aqueous [In(C2H3N)(H2O)5]³⁺ ion, octahedral, singlet, ligand bound by 1 N; ligand, in any protonation state: acetonitrile by B3LYP-D4/C-PCM with 12 explicit outer waters -> average In–N(ligand) bond length 2.242 Å, average indium–water bond length 2.195 Å, number of hydrogen bonds donated to outer-sphere water molecules 10, nHB accepted from outer-shell waters 2